First-principles data

[r2SCAN (our DFT code, unrelaxed, k points: 4)] Ga_Si point defect in layer 2 of Si0.5Ge0.5/a-Ti0.50(Si,Ge)0.50 interface sample 2 (site 2, coordination environment: 1 Ti, 2 Ge, 2 Si): segregation energy E_seg from the bulk = -0.63 eV, change in n-type Schottky barrier height = 0.216 eV
[a tunnelling model on r2SCAN (VASP, relaxed, k points: 4)] phosphorus impurity occupying silicon site 1 in plane 5, surrounded by 4 Si, at an amorphous Ti0.33Si0.67 contact on silicon (sample 1): decimal logarithm of the specific contact resistivity in ohm cm² = -9.54